Computed values

optB88-vdW//rev-vdW-DF2 run on HCOOH* → COOH* + H* on Ir(211) already carrying 9.1 × 10¹⁴ CO/cm², periodic surface cell of 1.09 square nanometres (remark: not checked against measurements) finished: ΔE_r (each adsorbed species calculated separately) = -0.29 eV